Computed values

[r²SCAN + SOC] orthorhombic SrLaAgSe3 (Cmcm, No. 63): valence split off energy = 0.25 eV, valence spin splitting = 0.00 meV, valence spin splitting coefficient α = 0.00 eV Å, conduction spin splitting = 0.00 meV, conduction spin splitting coefficient α = 0.00 eV Å
[r2SCAN meta-GGA] orthorhombic PtCu2Ag (Cmmm, No. 65): volume = 14 Å³ per atom
[r2SCAN meta-GGA] tetragonal Ba3Ta2N5F2 (I4/mmm, No. 139): absorption of a small sphere in water (400 to 700 nm) = 6.9 μm²/μm³, absorption of a small sphere in water (700 to 1350 nm) = 2.3 μm²/μm³
[r2SCAN meta-GGA] orthorhombic Ti3IrCu2 (Cmmm, No. 65): net magnetic moment = 0.0 μB per atom
[r²SCAN shifted to the HSE06 gap] MgSiTeO6 (P-31c): refractive index at long wavelengths = 1.80, electronic permittivity = 3.25, refractive index at 589 nm = 1.82, birefringence at long wavelengths = 0.101, birefringence at 589 nm = 0.107, Abbe number = 57
[r2SCAN meta-GGA] tetragonal Ba5ZnIn4 (P4/mmm, No. 123): reflectance (450 nm) = 63 %, reflectance (550 nm) = 67 %, reflectance (633 nm) = 64 %, reflectance (650 nm) = 64 %
[r2SCAN meta-GGA] monoclinic Na2Ti9O19 (C2/m, No. 12): nearest neighbours (Ti–O) = 1.76 Å, nearest neighbours (Na–O) = 2.21 Å
[r²SCAN+rVV10] orthorhombic Rb3TaTe2S2 (Fmm2, No. 42): electron mass (along b) = 0.60 m_e, electron mass (along a) = 1.4 m_e, electron mass (along c) = 2.1 m_e